DFT results

r2SCAN meta-GGA predicts that the calcium scandium copper telluride CaScCuTe3 (space group Cmcm) has a harmonic average of the effective mass of holes over crystal directions of 0.333 m_0.

DFT-LDA gives the strontium tin selenide Sr3SnSe4 (space group Cmmm) a harmonic average of the effective mass of holes over crystal directions of 0.694 m_0.

r2SCAN meta-GGA predicts that the copper manganese indium telluride CuMn2InTe4 (space group I-42m) has a harmonic average of the effective mass of holes over crystal directions of 0.536 m_0 and a largest local magnetic moment (spin contribution) of 4.435 μB.

rVV10 gives CaCdF2Cl2 (space group P2/m) (remark: doubtful) a harmonic average of the effective mass of holes over crystal directions of 4.006 m_0.

DFT (PBEsol) gives In2Al3PAs4 (space group I-4m2) a harmonic average of the effective mass of holes over crystal directions of 0.166 m_0, a VRH shear modulus G of 34.30 GPa, an aggregate Young's modulus Y (VRH) of 88.08 GPa, a C11 of 122.1 GPa and a C12 of 31.04 GPa.

DFT (PBEsol) predicts that Mg4HfSiO8 (space group F-43m) (remark: doubtful) has a harmonic average of the effective mass of holes over crystal directions of 2.670 m_0.

r2SCAN meta-GGA predicts that ordered Zn0.5Hg0.5S0.25Se0.75 (space group P3m1) (remark: doubtful: the gap is so narrow that the bands may be inverted) has a harmonic average of the effective mass of holes over crystal directions of 0.144 m_0.

r2SCAN meta-GGA predicts that the magnesium silver tin sulfide MgAg2SnS4 (space group P-42m) has a harmonic average of the effective mass of holes over crystal directions of 0.485 m_0.